MoO2(CH3)I* fragmentation step giving MoO2I* + CH3* on an Mo(111) slab / rev-vdW-DF2 / Mo-C distance in the transition state (breaking bond) 2.84 Å / magnitude of the transition state's imaginary frequency (rigid slab) 146 cm-1 / net Bader charge on the adsorbate in the transition state -2.17 e / zero-point correction to the forward barrier 0.00 eV